Within WC, ZrMn6AlSn5 (space group P-6m2) is found to have a density of states within about 0.4 eV of the Fermi level of 0.594 states/eV per atom, a spin polarisation near the Fermi level of 3.85 % and a largest spin moment on one atom of 2.274 μB.